| formula | theory | remark | result |
|---|---|---|---|
| P63/mmc Pr(0001) on Fm-3m CaO(100) | r²SCAN+rVV10 with HSE06 band edges | this method failed a lab check: a barrier's change between two metals on one substrate; 4f levels left out | electron barrier height 1.02 eV; hole barrier height 4.29 eV |
| 1L-SnSe2 contacted by graphite | r²SCAN+rVV10 with HSE06 band edges | this method failed a lab check: a barrier's change between two contacts, against spectra | electron barrier height 0.208 eV; hole barrier height 1.227 eV |
| a-MgO0.86N0.1/1L-WS2 stack | r²SCAN with hybrid band edges | a learned potential made the glass; this method failed its lab check | conduction band discontinuity (insulator relative to the semiconductor) 2.098 eV; valence band discontinuity (barrier for holes) -0.003 eV |
| tetragonal tantalum dioxide (100) on cubic cadmium sulfide (110) | r²SCAN+rVV10 with HSE06 band edges | this method failed a lab check: a barrier's change between two metals on one substrate | electron barrier height -0.19 eV; hole barrier height 2.30 eV |
| ZrBi contact to silicon(110) | r²SCAN with HSE06 band edges | this method failed its lab check | electron barrier height 0.41 eV; hole barrier height 0.70 eV |
| a-Si0.7Hf0.3O2/4H-SiC stack | r²SCAN with hybrid band edges | a learned potential made the glass; this method failed a lab check: barrier for electrons | conduction band discontinuity (insulator relative to the semiconductor) 2.139 eV |
| ZrCo2 contact to zinc oxide (10-10) | r²SCAN with HSE06 band edges | this method failed its lab check | electron barrier height -0.21 eV; hole barrier height 2.71 eV |
| a-Al0.5Hf0.5O1.5N0.17/gallium nitride stack | r²SCAN with hybrid band edges | a learned potential made the glass; this method failed a lab check: barrier for electrons | conduction band discontinuity (insulator relative to the semiconductor) 2.124 eV |
| face-centered cubic palladium(100) on rhombohedral lithium niobate (11-20) | r²SCAN+rVV10 with HSE06 band edges | this method failed a lab check: a barrier's change between two metals on one substrate | electron barrier height 1.65 eV; hole barrier height 3.39 eV |
| cubic TiIr3(100) on orthorhombic strontium zirconate (101) | r²SCAN+rVV10 with HSE06 band edges | this method failed a lab check: a barrier's change between two metals on one substrate | electron barrier height 1.69 eV; hole barrier height 3.61 eV |
| La3In on Ga2AsSb(110) | r²SCAN with HSE06 band edges | this method failed its lab check | electron barrier height -0.10 eV; hole barrier height 0.51 eV |
| I4/mmm TiAl3(112) on 4H SiC(11-20) | r²SCAN+rVV10 with HSE06 band edges | this method failed a lab check: a barrier's change between two metals on one substrate | electron barrier height 1.64 eV; hole barrier height 1.50 eV |